DFT results

[r2SCAN+DMFT at 600 K with a fixed double counting, paramagnetic] C3 Cr2 Ga1 Ti2 (space group P6_3/mmc), double counting: fixed, bands: r2scan, kelvin: 600: DMFT spectral gap in the paramagnetic state = 0.0 eV, m*/m_band (DMFT) = 1.48, Sommerfeld coefficient γ per formula unit from DMFT = 17.0 mJ/(mol K²), largest dynamically screened local magnetic moment along a single axis in the paramagnetic phase (DMFT) = 0.54 Bohr magnetons, maximum root-mean-square z component of the instantaneous local moment in DMFT = 1.99 Bohr magnetons
[a test of r2SCAN's magnetic order (no splitting calculated)] Gd2 O5 Ti1 (space group Pnma) (remark: not an altermagnet): average altermagnetic spin splitting (HSE06) = 0.000 eV
[DFT-r2SCAN] LiBeAlO3 (space group R3m): V/N = 8 A^3/atom
[AFQMC on cohesion (against r2SCAN)] F6 Sc1 Y1 (space group Fm-3m): cohesive energy correction ΔE_coh from AFQMC = 0.02 eV per atom